Simulation summary

Formula  Space group  Theory  Result
C2H5O3Re  P21/c  r2SCAN+rVV10  pressure derivative of the band gap -81.2 meV/GPa; calculated band gap volume deformation potential 1.08 eV; calculated derivative of the smallest direct gap with respect to ln V 1.50 eV; bulk modulus 13.3 GPa
C8H12Ag2N4O6S  C2/c  r2SCAN+rVV10  pressure derivative of the band gap -99.7 meV/GPa; calculated band gap volume deformation potential 2.51 eV; calculated derivative of the smallest direct gap with respect to ln V 2.51 eV; bulk modulus 25.1 GPa
Cu2GaSbS4  Pmn21  r²SCAN  pressure derivative of the band gap 8.3 meV/GPa; calculated band gap volume deformation potential -0.59 eV; calculated derivative of the smallest direct gap with respect to ln V -0.44 eV; bulk modulus 71.3 GPa
As4 Au2 Ba1  Fddd  r2SCAN+rVV10  pressure derivative of the band gap 37.6 meV/GPa; calculated band gap volume deformation potential -1.50 eV; calculated derivative of the smallest direct gap with respect to ln V 0.11 eV; bulk modulus 39.9 GPa
Bi12 O20 Ti1  I23  r²SCAN  pressure derivative of the band gap -35.8 meV/GPa; calculated band gap volume deformation potential 2.22 eV; bulk modulus 61.9 GPa
KZnBr3·2H2O  P21/c  r²SCAN  pressure derivative of the band gap 79.7 meV/GPa; calculated band gap volume deformation potential -1.11 eV; calculated derivative of the smallest direct gap with respect to ln V -1.11 eV; bulk modulus 14.0 GPa
Cr1 F8 Na1 Sr2  P21/c  r2SCAN+U  pressure derivative of the band gap 10.8 meV/GPa; calculated band gap volume deformation potential -0.56 eV; calculated derivative of the smallest direct gap with respect to ln V -0.58 eV; slope of ln(magnetic moment) vs. ln(volume) 0.02; bulk modulus 51.8 GPa
Cl4 K2 Pt1  P4/mmm  r2SCAN+rVV10  pressure derivative of the band gap -98.8 meV/GPa; calculated band gap volume deformation potential 1.72 eV; calculated derivative of the smallest direct gap with respect to ln V 0.93 eV; bulk modulus 17.4 GPa
Al1 B1 Ba1 F2 O3  P63/m  r²SCAN  pressure derivative of the band gap 111 meV/GPa; calculated band gap volume deformation potential -8.28 eV; calculated derivative of the smallest direct gap with respect to ln V -8.08 eV; bulk modulus 74.6 GPa
F6 Pd1 Sn1  P-31c  r²SCAN  pressure derivative of the band gap 21.3 meV/GPa; calculated band gap volume deformation potential -0.87 eV; calculated derivative of the smallest direct gap with respect to ln V -1.15 eV; slope of ln(magnetic moment) vs. ln(volume) -0.07; bulk modulus 40.7 GPa
O6 Sn2 Zr1  P-31m  r²SCAN  pressure derivative of the band gap 37.4 meV/GPa; calculated band gap volume deformation potential -7.40 eV; calculated derivative of the smallest direct gap with respect to ln V -7.40 eV; bulk modulus 198 GPa
As1 Ba3 O6  Cmc21  r²SCAN  pressure derivative of the band gap -9.8 meV/GPa; calculated band gap volume deformation potential 0.48 eV; calculated derivative of the smallest direct gap with respect to ln V 0.58 eV; slope of ln(magnetic moment) vs. ln(volume) 0.11; bulk modulus 48.9 GPa